{"formula": "AgCuIn2Te4", "sg": "I-42m", "case": "mobile holes (h⁺)", "xc": "HSE06 with spin–orbit coupling", "highest power factor over relaxation time (300 K) [×10¹⁰ W/(m K² s)]": 5.0, "highest power factor over relaxation time (600 K) [×10¹⁰ W/(m K² s)]": 14, "highest power factor over relaxation time (900 K) [×10¹⁰ W/(m K² s)]": 28}
{"formula": "lithium ozonide", "sg": "Imm2", "xc": "r2SCAN and HSE06", "remark": "signs depend on the cell's orientation", "piezoelectric stress coefficient (e15) [C/m²]": 0.12, "piezoelectric stress coefficient (e24) [C/m²]": -0.32, "piezoelectric stress coefficient (e31) [C/m²]": 0.12, "piezoelectric stress coefficient (e32) [C/m²]": 0.14, "piezoelectric stress coefficient (e33) [C/m²]": -0.10}
{"formula": "Pt5PbSi", "sg": "P4/mmm", "case": "mobile holes (h⁺)", "xc": "HSE06 with spin–orbit coupling", "Seebeck coefficient at 600 K (doping 1e+18 per cm³) [μV/K]": 1, "Seebeck coefficient at 600 K (doping 1e+19 per cm³) [μV/K]": 1, "Seebeck coefficient at 600 K (doping 1e+20 per cm³) [μV/K]": 1, "Seebeck coefficient at 600 K (doping 1e+21 per cm³) [μV/K]": 6}
{"formula": "CaGaO(BO3)", "sg": "Ccc2", "xc": "HSE06 hybrid DFT", "electronic permittivity": 2.61, "refractive index": 1.61, "birefringence": 0.060, "reflectance below the gap": 0.055, "electronic polarisability [Å³ per formula unit]": 7.82}
{"formula": "ZnHfN2", "sg": "I-42d", "xc": "r2SCAN meta-GGA", "remark": "signs depend on the cell's orientation", "ions' part of the Pockels coefficient (r63) [pm/V]": -0.96, "ions' part of the Pockels coefficient (r41) [pm/V]": -0.76}
{"formula": "CaSnRuO6", "sg": "P-31c", "xc": "r2SCAN meta-GGA", "mean phonon frequency (Ca) [cm-1]": 189, "mean phonon frequency (Sn) [cm-1]": 178, "mean phonon frequency (Ru) [cm-1]": 253, "mean phonon frequency (O) [cm-1]": 419}
{"formula": "ZrCuSn2", "sg": "P4/nmm", "xc": "r2SCAN meta-GGA", "resistivity rise at 300 K [% per K]": 0.35, "resistivity at 77 K [μΩ cm]": 5.4, "resistivity of 8nm wire along best of three axes at 300 K [μΩ cm]": 43, "current weighted mean free path at 300 K [nm]": 5.7, "Drude lifetime at 300 K [fs]": 8.4, "electronic thermal conductivity by Wiedemann Franz at 300 K [W/(m K)]": 25}
{"formula": "Zn3CoFe8O16", "sg": "P-4m2", "case": "at 600 K", "xc": "r2SCAN+U", "frequency below which heat is carried (50%) [cm-1]": 64, "frequency below which heat is carried (90%) [cm-1]": 127}
{"formula": "zinc oxide", "sg": "R3m", "xc": "r2SCAN meta-GGA", "mean on site force constant (Zn) [N/m]": 176, "mean on site force constant (O) [N/m]": 205}
{"formula": "HoSI", "sg": "Pmmn", "xc": "r2SCAN+rVV10", "highest mode slope [cm-1/GPa]": 5.2, "highest mode Gruneisen parameter": 0.25, "least Gruneisen parameter of modes from 50 cm-1": -0.07, "bulk modulus [GPa]": 16}
{"formula": "YGeF7", "sg": "P21", "case": "mobile holes (h⁺)", "xc": "r2SCAN with spin–orbit coupling", "remark": "The holes are so heavy that they may hop rather than move in bands, which the calculation assumes", "highest power factor over relaxation time (300 K) [×10¹⁰ W/(m K² s)]": 3.0, "highest power factor over relaxation time (600 K) [×10¹⁰ W/(m K² s)]": 2.8, "highest power factor over relaxation time (900 K) [×10¹⁰ W/(m K² s)]": 3.4}
{"formula": "BeCr2O4", "sg": "Pnma", "case": "at 600 K", "xc": "r2SCAN+U", "median free path (heat carriers) [nm]": 49, "median speed (heat carriers) [km/s]": 5.0, "median lifetime (heat carriers) [ps]": 8.5}
{"formula": "ordered Mg0.75Zn0.25O", "sg": "Pmmm", "xc": "r2SCAN meta-GGA", "rms displacement along one axis at 298 K (Mg) [Å]": 0.065, "rms displacement along one axis at 298 K (Zn) [Å]": 0.068, "rms displacement along one axis at 298 K (O) [Å]": 0.065}
{"formula": "lithium dysprosium tetraphosphate", "sg": "C2/c", "case": "at 600 K", "xc": "r2SCAN meta-GGA", "frequency below which heat is carried in 100 nm grains (50%) [cm-1]": 62, "frequency below which heat is carried in 100 nm grains (90%) [cm-1]": 702}
{"formula": "CsHf2(PO4)3", "sg": "R-3c", "case": "at 600 K", "xc": "r2SCAN meta-GGA", "lattice thermal conductivity within one 100 nm grain (a) [W/(m K)]": 1.1, "lattice thermal conductivity within one 100 nm grain (b) [W/(m K)]": 1.1, "lattice thermal conductivity within one 100 nm grain (c) [W/(m K)]": 1.2}
{"formula": "Ba(BF4)F", "sg": "Pmn21", "case": "holes", "xc": "r2SCAN with spin–orbit coupling", "remark": "The holes are so heavy that they may hop rather than move in bands, which the calculation assumes", "Seebeck coefficient at 300 K (doping 1e+18 per cm³) [μV/K]": 844, "Seebeck coefficient at 300 K (doping 1e+19 per cm³) [μV/K]": 646, "Seebeck coefficient at 300 K (doping 1e+20 per cm³) [μV/K]": 447, "Seebeck coefficient at 300 K (doping 1e+21 per cm³) [μV/K]": 246}